Calculated properties

Calculations on an interstitial Li atom paired with N substituting for O in β-Ga2O3 (charge +1, spin 1/2, on the O site with 3 Ga at a mean 1.87 Å, about C1 symmetry, nucleus: O with 3 Ga at 1.84 to 1.96 Å, 2.69 Å from the atom with the most spin) with HSE yield a principal component of A(¹⁷O) with the smallest absolute value of -10.9 MHz, a ¹⁷O principal hyperfine coupling constant (middle by magnitude) of -10.9 MHz, a ¹⁷O A-tensor eigenvalue of largest magnitude of -37.4 MHz and a core-polarization contribution to the ¹⁷O isotropic hyperfine coupling constant of 7.14 MHz. Calculations on vacancy-mediated Pt diffusion in Ni2Si in No. 62 (at a Ni lattice site with a paired Ni vacancy, cell axes ordered b < a < c) with PBEsol on r²SCAN geometries (remark: not checked against measurements; activation energies built on it missed their lab check) yield a diffusion barrier along [010] of 1.38 eV, an upper limit of the migration energy within the (100) plane of 1.38 eV, an upper limit on the migration energy for diffusion in all three dimensions of 1.84 eV and a highest saddle-point energy for solute jumps, relative to the most stable solute–vacancy pair of 1.10 eV. Calculations on Rh(CH2CHCH2)3* dissociation to Rh(CH2CHCH2)2* + CH2CHCH2* on CH2CHCH2-precovered Rh(111) (3.2 CH2CHCH2 nm⁻²) (cell cross-section 1.57 nm^2) with harmonic transition-state theory on RPBE//rev-vdW-DF2 (remark: only an estimate, as no saddle converged; may be too fast, as any rise to the separated fragments isn't counted) yield a log10(reaction probability per collision from the gas) at 300 °C, site blocking by the layer ignored of -34.7. Calculations on the 90 O atoms in amorphous Ga-Zn-O with Ga:Zn = 1:1 (pristine, quenched model 3) with r²SCAN with semicore states (remark: such values missed their lab check; a learned potential made the glass) yield a mean absolute C_Q(¹⁷O) (all sites) of 4.24 MHz, a mean absolute value of C_Q (e²qQ/h) for ¹⁷O at the 63 sites bound to 3 metal centres of 4.96 MHz and a mean absolute value of C_Q (e²qQ/h) for ¹⁷O at the 27 sites bound to 4 metal centres of 2.55 MHz. Calculations on the In(OH)2(H2O)-AsH2 + Cl2 reaction in water (In–As bond oxidation, cluster model of InAs) (3 extra explicit H2O, [etchant] = 1 M, multistep oxidation pathway) with PBE0-D3(BJ)/SMD//B3LYP-D4 (remark: this method missed its lab check; the change with temperature is unreliable; another path, with a much lower barrier, may be taken instead; rough, as its top isn't a saddle; the metal has fewer neighbors than in many solids, so may react far more easily than its film; the metal may hold too few waters; ωB97M-V's barriers on metals are below measured ones) yield a log10 of the Eyring rate constant per bond (s⁻¹) at 80 °C and 1 M etchant of 11.6. With ωB97M-V/C-PCM//B3LYP-D4 with no outer waters, we obtain for the ligand-exchange equilibrium [TaF(OH)5]⁻ + HF ⇌ [TaOF2(OH)2(H2O)]⁻ + H2O in water (remark: not checked against measurements, and ωB97M-V/SMD's mean absolute error on binding constants is 9.3 log units) a decadic logarithm of Keq at 25 °C of 9.1. Calculations on the band of the In-Cl stretch of Cl bonded to In (one mode per cell) at the reacting site after the step MoO2Cl2 → MoO2Cl* + Cl* on bare InAs(110) (1.6 nm² cell) with rev-vdW-DF2 (remark: not checked against measurements; the product may have lower forms) yield an IR intensity per cell from the dynamic dipole normal to the surface of 5.4 km/mol. Calculations on a single layer of SnS-type SiGeSeTe with Si and Te in the upper sublayer and Ge and Se in the lower sublayer (fixed-lattice uniform reversal) with LDA (remark: not checked against measurements) yield a barrier to polarisation reversal of 18.13 meV per 4-atom cell. Calculations on the band of the bend of SH bonded to Ge (mixed with the rock of CH3 bonded to Si; one mode per cell) at the reacting site after the step S-H* + SiMe3(NMe2) → S-SiMe3* + HNMe2 on germanium (100)-(2×1) surface with one SH group and one hydrogen atom per dimer and the groups lined up on one side of the row (supercell cross-section 1.3 nm²) with r²SCAN+rVV10 (remark: the product may have lower forms) yield a harmonic normal-mode frequency of 761 cm^-1. With PBE0-D3(BJ)/SMD//B3LYP-D4 with 12 explicit outer waters, we obtain for the aqueous equilibrium [Sr(H3SiO4)(H2O)6]⁺ ⇌ [Sr(H3SiO4)(OH)(H2O)5] + H⁺ (ligand, in any protonation state: silicate) (remark: the same calculation in ωB97M-V/SMD missed its lab check; the method's mean absolute error on like measurements is 2.2 log units) an acid dissociation exponent at 25 °C of 10.8. With r²SCAN+rVV10, we obtain for the reaction Si-Si + CH3OH → Si-OCH3 + H-Si of one molecule with one Si-Si bond in a-Si:H with C_H = 10 at.% (simulation cell: H12Si108) (at one 2.38 Å bond picked as typical, with the attacked Si bonded to 4 Si, and the leaving Si to 4 Si at angles of 96°, 110° and 131° to the bond, with the molecule beside it, before it reacts) (remark: a learned potential made the glass) a partial charge of the attacked silicon from Bader analysis of 0.03 e, a net Bader charge on the departing Si of 0.13 e, a net Bader charge on the reacting molecule's O of -1.20 e and a transferred-H Bader charge of 0.61 e. With ωB97M-V/C-PCM//B3LYP-D4, we obtain for the aqueous cleavage of the Ga-As bond of Ga(OH)2(H2O)-AsH2 (a cluster model of GaAs) by HF (6 further explicit waters, etchant at 1 mol/L, an alternative to the lowest path found, a path on which the metal first binds the new group) (remark: this method missed its lab check; the metal has fewer neighbors than in many solids, so may react far more easily than its film; the metal may hold too few waters; ωB97M-V's barriers on metals are below measured ones) a Gibbs energy of activation at 25 °C taken as the largest increase from the reactants or any preceding minimum of 107.9 kJ/mol. With RPBE//rev-vdW-DF2, we obtain for the cleavage of CH3CH2I* into CH2CH2I* and H* on the (111) face of iridium predosed with 2.5 Me-amd per square nanometre (1.61 nm² cell, Me-amd: N,N'-dimethylacetamidinate) a reverse barrier referenced to the products adsorbed separately of 0.84 eV and an energy of the activated complex relative to the reactant in the gas phase of 1.40 eV. Calculations on Ta on Hf's site next to interstitial H in HfO2 in Pca21 (charge -1, spin 1/2, about C1 symmetry, nucleus: Hf with 7 O at 2.06 to 2.25 Å, 3.67 Å from the atom with the most spin) with HSE (remark: the electron may be partly the host's own) yield a ∫(ρ↑ − ρ↓) dV over the atom's Voronoi cell of 0.003 electrons and a d-projected spin magnetization within the atom's PAW sphere of 0.003 electrons. Calculations on Ag at the Σ5 (210)[001] symmetric tilt grain boundary in bcc W (substituting for W, 1.11 solute atoms per nm²) with r²SCAN yield a nearest-neighbour Ag–W spacing (minimum) of 2.90 angstrom, a Bader charge on the silver solute of -0.39 e and an increase in normal expansion over the pure, solute-free grain boundary of 0.01 angstrom. With r²SCAN+rVV10, we obtain for the band of the O-H stretch of weakly hydrogen-bonded OH bonded to Si (one mode per cell) at the reacting site after the step O-H* + Hf(NMe2)4 → O-Hf(NMe2)3* + HNMe2 on 4H-SiC(0001) with one Si–OH bond at every outermost Si atom (supercell cross-section 1.0 nm²) (remark: an idealized termination; the product may have lower forms) an avg. bond length (stretching bonds) of 0.968 angstrom, a Cartesian harmonic force constant k coupling the two atoms along their bond of 46.5 eV/Å² and a H···O hydrogen bond distance of 2.30 angstrom. Calculations on S substituting for Cu at the Σ5 (310)[001] symmetric tilt grain boundary in θ-CuAl2 (1.1 solute atoms per nm²) with r²SCAN (remark: not checked against measurements; may include another fault beside the boundary) yield an energy of segregation from the same kind of site in bulk CuAl2 to the most stable site (negative if bound) of -0.69 eV. Calculations on V_O close to the interface of SiO2 with unstrained Si0.5Ge0.5(001) (2-coordinate site (bonded to Si) in a-SiO2, 0.0 Å away from interface 1, electron chemical potential at the Si0.5Ge0.5 VBM, O2 molecules as reservoir) with HSE (remark: one site in one model; not checked against measurements) yield a defect formation energy in charge state 0 of 4.56 eV, a defect formation energy in charge state -1 of 7.93 eV and a defect formation energy in charge state -2 of 9.12 eV. Calculations on a Ga atom (bonded to 4 O; 3.10 Å from the defect) at an O vacancy (charge +2; the missing O was bonded to 3 Ga; nearest metals Ga at 1.9 Å, Ga at 2.8 Å, Ga at 2.9 Å, Ga at 3.1 Å and Ga at 3.6 Å) in amorphous Ga-Zn-O with Ga:Zn = 5:1 with LAK on r²SCAN geometries (remark: such values missed their lab check; a learned potential made the glass; includes a lasting rearrangement of the glass; the sign means little, as η is near 1) yield a C_Q (e²qQ/h) of ⁷¹Ga of -26.8 MHz. With PBEsol on r²SCAN geometries, we obtain for silver interstitial in amorphous Ru72B28 (geometry-optimized from the largest cavities, site average) (remark: the same calculation in r2SCAN missed its lab check; a learned potential made the glass; single hops understate the barrier to diffusion) a migration barrier of the lowest-energy single hop, relative to its starting site of 2.09 eV. With rev-vdW-DF2, we obtain for an ordered monolayer of C6H6O (R-OH → RO* + ½ H2, R = phenyl) on pristine (0001) facet of Ru (3.17 molecules/nm², 1 per cell) (remark: a ring has leant over, and binds through its carbons) an avg. no. of bonds to substrate of 6 per molecule, a bond distance between the adsorbate O and the surface Ru of 2.10 angstrom and an average C–Ru bond length (molecule–surface) of 2.46 angstrom. With GGA-PBEsol, we obtain for the band of the rock of CH3 bonded to Si (the highest in wavenumber of 3 such; 3 modes per cell) at the reacting site before the step O-SiMe3* + GaMe3 → O-GaMe2* + SiMe4 (earlier: SiMe3(NMe2) binds at O-H and loses NMe2 as HNMe2) on alpha-cristobalite SiO2 (101) surface carrying 4.9 × 10¹⁴ single silanols/cm² (supercell cross-section 1.6 nm²) (remark: not checked against measurements) an IR intensity per cell from the dynamic dipole normal to the surface of 48 km/mol. With PBEsol on HSE06 geometries, we obtain for Ti substituting for Hf paired with P substituting for Si in hafnon (HfO4Si) (charge -2, spin 1/2, about C1 symmetry, nucleus: P with 3 O at 1.56 to 1.59 Å and 1 Si at 2.30 Å, part of the defect, 2.95 Å from the atom with the most spin) (remark: the isotropic part lacks core polarization; in a test radical the isotropic part was over 25% off the all-electron value) an isotropic component of the phosphorus-31 hyperfine tensor of 0.95 MHz and a ³¹P dipolar HFC A_dip (A∥ = A_iso + 2A_dip) of 1.01 MHz. With binary-encounter-Bethe (BEB) theory on G0W0 levels//ωB97X-D3(BJ), we obtain for gaseous TeBr3 (name: tellurium tribromide) (remark: not checked against measurements) an electron collisional ionisation rate coefficient in a Maxwellian plasma with kT_e = 2 eV of 7.9e-16 m³/s, an electron collisional ionisation rate coefficient in a Maxwellian plasma with kT_e = 3 eV of 6e-15 m³/s, an electron collisional ionisation rate coefficient in a Maxwellian plasma with kT_e = 5 eV of 3.5e-14 m³/s and an electron collisional ionisation rate coefficient in a Maxwellian plasma with kT_e = 10 eV of 1.6e-13 m³/s. Calculations on SnH2(CH3)2 + SiH4 → SnH3(CH3) + SiH3CH3 (gas-phase ligand exchange) with ωB97M-V//ωB97X-D3(BJ) (remark: not checked against measurements) yield a Δ‡H at 298 K (singlet PES, referenced to separated reactants) of 262.6 kJ/mol. With DD-r²SCAN + one-dimensional multiphonon theory with HSE06 coupling, we obtain for a single vacancy paired with a substitutional As impurity in cubic diamond (C) (M_tot = 2 μ_B at q = +1, M_tot = 1 μ_B at q = 0) (remark: the carrier changes its orbital on the way; other routes probably dominate; such values missed their lab check badly, and real capture can be far faster) a direct multiphonon hole capture cross-section at 300 K, charge state 0 of 1.1e-17 cm². With r²SCAN+rVV10, we obtain for an isolated Mn adatom on Cu(111) under 1.5% biaxial compressive strain (remark: not checked against measurements) a minimum activation energy for surface diffusion by hopping of 0.026 eV. Calculations on the surface dissociation step CH2CHCC* + * → CHCHCC* + H* on Al/Ru-terminated RuAl(110) with RPBE//rev-vdW-DF2 (remark: not checked against measurements) yield a reaction energy with each species adsorbed separately of -0.29 eV. With RPBE//r²SCAN+rVV10, we obtain for the reaction Sn(acnac)* + F* + Hacnac(g) → Sn(acnac)2* + HF(g) (acnac = 4-iminopent-2-en-2-olate) at a top Sn atom (originally bonded to 6 F) on SnF4(001) (1.65 nm² cell) (remark: not checked against measurements) a ΔE of ligand uptake of -0.22 eV. With optB88-vdW//rev-vdW-DF2, we obtain for the dissociation of adsorbed Si3H8 into adsorbed SiH3SiH2SiH2 and H on Co/Si-terminated CoSi(100) with 8.5 preadsorbed Cl atoms per nm² (cell cross-section 1.17 nm^2) (remark: not checked against measurements; the surface itself rearranges; it may split as it lands; the layer rearranges into a higher form than its reference, and a lower one may exist) a reaction energy with each species adsorbed separately of 0.91 eV. Calculations on C on N's site next to Si on N's site in beta-Si3N4 in P63/m (charge +1, spin 1/2, on the N site with 3 Si at a mean 1.73 Å and the N site with 3 Si at a mean 1.73 Å, about C1 symmetry, nucleus: C with 4 Si at 1.86 to 1.88 Å, part of the defect, 1.88 Å from the atom with the most spin) with HSE (remark: this charge is never the stable one) yield a smallest-magnitude principal value of the ¹³C hyperfine tensor of -2.22 MHz, a ¹³C hyperfine tensor eigenvalue with the second-largest absolute value of -4.78 MHz, a ¹³C hyperfine tensor eigenvalue with the largest absolute value of -4.98 MHz and a core spin-polarisation contribution to the ¹³C Fermi contact term of 0.16 MHz. Calculations on Hf substituting for Sr in orthorhombic Bi2O9SrTa2 in No. 36 (under the most favourable growth conditions for the dopant, Δμ_Hf = -6.91 eV and Δμ_Sr = -5.01 eV relative to the elemental phases) with r²SCAN with HSE06 band edges + a hydrogenic model with r²SCAN's band mass (remark: not checked against measurements) yield a charge-state +1 formation energy (EF at the VB maximum) of 0.17 eV and a charge-state 0 formation energy (EF at the VB maximum) of 3.94 eV.